Crystal & Space group & Case & Functional & Remark & Result & observed \\
\hline
Ni2Si3 & P63/mmc & Al at the Ni position (Al_Ni), 1-in-12 replacement & r2SCAN+rVV10 & - & mean density of states in a window of roughly ±0.4 eV centred on E_F 0.258 states/eV per atom & - \\
Ti4Ta3MoC6 & P1 & - & PET-MAD-S 1.6 (machine-learned potential) & - & V/N 12.0 Å³ per atom & - \\
ordered ScAs0.5Sb0.5 & P4/mmm & Bi at the As position (Bi_As), 1-in-8 replacement & DFT (PBEsol) & - & substitution energy 1.04 eV & - \\
Bi2Ti4O11 & C2/m & Zr at the Ti position (Zr_Ti) (site 2 of 2), 1-in-8 replacement & hybrid DFT (HSE06) & - & calculated largest energy gap near the Fermi level 3.626 eV; calculated E_gap (HOMO-LUMO) 3.626 eV & undoped Bi2Ti4O11 (monoclinic, C2/c): optical gap 3.24 eV (powder, UV-Vis diffuse reflectance) \\
Rb2Ag2ZrSe2Te2 & C2 & neutral Rb vacancy (V_Rb), 36-site supercell, all Δμ = 0 relative to the elemental phases & r2SCAN+rVV10 & doubtful: it includes the strain energy of another functional's geometry & defect formation energy 3.32 eV & - \\
LaAlGe2 & Cmcm & (001) surface, 11.8 Å film & BEEF-vdW & - & work function Φ 3.81 eV & - \\
(11-20) RaSb2O6 surface & P-31m & film 8.0 angstroms in thickness & r2SCAN+D4 & - & E_vac − E_VBM 7.12 eV & - \\
Zr4S5SeTe2 & Pm & - & rVV10 & - & mean density of states in a window of roughly ±0.4 eV centred on E_F 0.213 states/eV per atom; Hill shear modulus 19.57 GPa; E_Hill 47.79 GPa; Hill-averaged Poisson ratio 0.221 & - \\